Simulation summary

r²SCAN gives Ti3Te [I-4] an incompressibility of 117 GPa.
r²SCAN gives Sc₆Ag₅ [Immm] an optical reflectivity R at 450 nm of 41 %, an optical reflectivity R at 550 nm of 37 %, an optical reflectivity R at 633 nm of 48 % and an optical reflectivity R at 650 nm of 50 %.
r²SCAN gives Sc4CSe3 [I4/mmm] an ωp of 3.74 eV, a root-mean-square Fermi velocity of 4.67 ×10⁵ m/s, a ρ0λ product of 17.7 ×10⁻¹⁶ Ω m², a min. plasma freq. of 2.76 eV, a maximum Drude plasma frequency of 4.14 eV and a resistivity × MFP along the best axis of 15.1 ×10⁻¹⁶ Ω m².
r²SCAN predicts that LiCuF3 [Cc] has a volume per atom of 10.4 A^3/atom.
r²SCAN gives Pd₈CuP₂ [C2/m] a volume per atom of 14.6 A^3/atom.
r²SCAN gives SrLaMgRuO₆ [Pc] an incompressibility of 149 GPa.
r²SCAN gives MgZr₅Rh₆ [Immm] an ωp of 3.93 eV, a root-mean-square Fermi velocity of 3.84 ×10⁵ m/s, a ρ0λ product of 13.1 ×10⁻¹⁶ Ω m², a min. plasma freq. of 3.13 eV, a maximum Drude plasma frequency of 4.61 eV and a resistivity × MFP along the best axis of 10.1 ×10⁻¹⁶ Ω m².
r²SCAN gives Ce₃Rh₂Si₂ [Pbcm] a magnetic moment per atom of 0.00 μ_B/atom.
r²SCAN predicts that Hf₃Pd₂AuAl₃ [P6̄2m] has a density of states at the Fermi level with spin-orbit coupling of 0.45 per eV per atom.
r²SCAN predicts that SrGe₂O₃S₂ [P2₁/c] has a Bader volume averaged over Sr sites of 19.2 Å3, a Bader volume averaged over Ge sites of 9.5 Å3, a Bader volume averaged over O sites of 15.1 Å3 and a Bader volume averaged over S sites of 32.7 Å3.
r²SCAN predicts that HfCuZn [P-6m2] has a formation energy of -0.19 eV atom⁻¹.
r2SCAN+rVV10 shifted to the HSE06 gap gives Rb₂PmPuTe₄ [P2/m] a n(589 nm, E ⊥ ab) of 2.43, a refractive index nb at 589 nm of 2.76 and a refractive index na at 589 nm of 2.80.
r²SCAN predicts that NiPt5 [P4/mmm] has a magnetic moment per atom of 0.47 μ_B/atom.
r²SCAN predicts that Y₄MgAg₅ [P4/mmm] has an optical reflectivity R at 450 nm of 46 %, an optical reflectivity R at 550 nm of 53 %, an optical reflectivity R at 633 nm of 57 % and an optical reflectivity R at 650 nm of 58 %.
r²SCAN gives KB₃H₈ [Cmcm] a hull distance of 56 meV per atom, a cohesive energy of 3.43 eV atom⁻¹ and a density ρ of 1.14 g cm⁻³.
r2SCAN shifted to the HSE06 gap predicts that CsPu₃F₉ [Amm2] has a refractive index na at 589 nm of 1.74, a refractive index nb at 589 nm of 0.56 and a refractive index for 589 nm light polarised parallel to the c-axis of 0.61.
r²SCAN predicts that Fe2IrSi [P4mm] has a CIE L* of 80, a colour parameter a* of 2, a colour coordinate b* of 9 and a CIELAB chroma C* of 9.
r2SCAN+U+rVV10 predicts that TiBr₂Cl [Amm2] has a formation energy of -1.56 eV atom⁻¹.
r²SCAN predicts that TlCuCrS₃ [P2₁/m] has a m(Cu) of -0.14 μ_B and a m(Cr) of 2.64 μ_B.
r2SCAN+rVV10 predicts that Ba₂MgIn₂P₄ [C2/m] has a shear modulus of elasticity of 27.7 GPa, an E-modulus of 70.4 GPa, a ν of 0.27, a density ρ of 4.71 g cm⁻³, a K of 50.3 GPa and a universal elastic anisotropy index of 0.68.
r²SCAN predicts that CaLa₂Pd₄Ga₃ [P4̄m2] has an unscreened Drude plasma frequency ħω_p of 3.56 eV, a minimum unscreened plasma energy over polarizations of 2.30 eV, a lowest bulk plasmon energy of 11.38 eV, a LSPR quality factor −ε′/ε″ (λ = 633 nm) of 0.26, a solar absorptance αs (opaque) of 40 % and a luminous transmittance of a 10 nm thick film of 36 %.
r2SCAN shifted to the HSE06 gap predicts that K₂Pt(NO₂)₄Br₂ [P2₁/c] has a refractive index nb at 589 nm of 1.96, a refractive index for 589 nm light polarised parallel to the c-axis of 1.97 and an index of refraction for 589 nm light polarized perpendicular to the bc-plane of 2.13. Experimentally, K2Pt(NO2)4Br2 (phase not stated) has a refractive index of 1.906 (single crystal, greatest principal value, isomer with Br trans to NO2) and a refractive index of 1.811 (single crystal, least principal value, isomer with Br trans to NO2).
r²SCAN gives BaCaMg [I4mm] an unscreened Drude plasma frequency ħω_p of 2.98 eV, a minimum unscreened plasma energy over polarizations of 2.63 eV, a lowest bulk plasmon energy of 8.25 eV, a LSPR quality factor −ε′/ε″ (λ = 633 nm) of 0.91, a solar absorptance αs (opaque) of 36 % and a luminous transmittance of a 10 nm thick film of 51 %.
r2SCAN+rVV10 predicts that Gd2TeI2 [R-3m] has a zz component of the Gd electric-field-gradient tensor in its principal axis system of 1.11 ×10²¹ V/m², an EFG asymmetry parameter η at the Gd site of 0.97, a size of the Gd NMR quadrupolar coupling CQ of 34.1 MHz, a highest-frequency Gd NQR line of 19.5 MHz, a zz component of the Te electric-field-gradient tensor in its principal axis system of 1.60 ×10²¹ V/m² and an EFG asymmetry parameter η at the Te site of 0.15.